DFT results

TaNbCN (P3m1) by PET-OMat-S (machine-learned potential) (remark: without LO-TO splitting) => top zone-centre optical mode 610 1/cm
TiHfCN (P4/mmm), +2.25% biaxial strain in the (001) plane by GGA-PBE (remark: without LO-TO splitting) => top zone-centre optical mode 645 1/cm
YbMg$_{2}$Bi$_{2}$ (P-3m1), -1.2% biaxial strain in the (0001) plane by SevenNet-0 (machine-learned potential) (remark: without LO-TO splitting) => top zone-centre optical mode 190 1/cm
Sr$_{2}$NbSnO$_{6}$ (P4/mmm) by SevenNet-l3i5 (machine-learned potential) (remark: without LO-TO splitting) => top zone-centre optical mode 632 1/cm